First-principles data

With r2SCAN, we obtain for Co at the Σ5 (210)[001] symmetric tilt grain boundary of Ir (fcc) (occupying Ir lattice sites, 1.21 solutes per nm²) a shortest Co-Ir distance of 2.36 Å, a Bader charge of the Co solute of 0.57 e, an expansion normal to the boundary, relative to the clean one of -0.04 Å and a magnetic moment of the Co solute of 1.99 μB.